Computed values

## monoclinic ZrO2 in P21/c, Ni on Zr's site, charge -1, spin 1/2, about C1 symmetry, nucleus: Ni with 6 O at 1.86 to 2.19 Å, part of the defect and with the most spin
r2SCAN on HSE06 geometries results
remark: transition-metal guests' couplings missed their lab check; much of the isotropic part may be the PAW potential's error; the orbital term is left out, and may be large
isotropic ⁶¹Ni hyperfine coupling a: 31.8 MHz

## cubic yttrium(III) oxide, Ni_Y defect, charge -2, spin 1/2, on the Y site with 6 O at a mean 2.28 Å, about C1 symmetry, nucleus: Ni with 3 O at 2.01 to 2.06 Å, part of the defect and with the most spin
HSE06 results
remark: transition-metal guests' couplings missed their lab check; much of the isotropic part may be the PAW potential's error; the orbital term is left out, and may be large
isotropic ⁶¹Ni hyperfine coupling a: 150 MHz